Computed values

AgY₂AsTe₂ (No. 119) / LDA / average electron effective mass: 1.21 m_e
CdAl4As4S (R3m) / PBEsol (remark: doubtful) / average electron effective mass: 0.12 m_e
Ag2SnSSe2 (Cmc21) / r2SCAN (remark: doubtful: the gap is so narrow that the bands may be inverted) / average electron effective mass: 0.07 m_e
Cs₂AcLaSe₃S (No. 6) / r2SCAN (remark: doubtful) / average electron effective mass: 0.58 m_e